Computed values

According to r²SCAN, neutral Sb(Ni) in CaNiSb2 (space group P4/nmm) (32-atom host supercell, chemical potentials taken from the elemental phases) has an E_f of 1.91 eV.
At the HSE06 level, neutral V(Ta) (site 1 of 2) in C3HfNbTa (space group P3m1) (48-atom host supercell, chemical potentials taken from the elemental phases) (remark: doubtful: it includes the strain energy of another functional's geometry) shows an E_f of 6.26 eV.
According to SevenNet-0 (machine-learned potential), neutral W(Mo) in Mo2S8TiW (space group Imm2) (24-atom host supercell, chemical potentials taken from the elemental phases) (remark: doubtful: it includes the strain energy of another functional's geometry) has an E_f of 0.16 eV.
At the LAK level, a neutral Sn interstitial in CdSnCl6 (space group R-3) (32-atom cell, from the pure elements) (remark: doubtful: it includes the strain energy of another functional's geometry) shows an E_f of 0.90 eV.
According to r2SCAN+SOC, neutral V(Al) (4-fold site) in Al4C5Ta2 (space group C2/m) (33-atom host supercell, chemical potentials taken from the elemental phases) (remark: doubtful: it includes the strain energy of another functional's geometry) has an E_f of 4.57 eV.
According to MACE-MPA-0 (machine-learned potential), neutral V(O) in haydeeite (Cl2Cu3H6MgO6) (36-atom host supercell, chemical potentials taken from the elemental phases) has an E_f of 3.27 eV.
According to PET-OMat-S (machine-learned potential), neutral Co(Cu) in Co7Cu (space group Fm-3m) (32-site supercell, μ_Cu at the Cu-rich limit) has an E_f of -0.57 eV.
At the HSE06 level, neutral V(I) in CaCsI3 (space group R-3c) (30-atom host supercell, chemical potentials taken from the elemental phases) shows an E_f of 3.71 eV.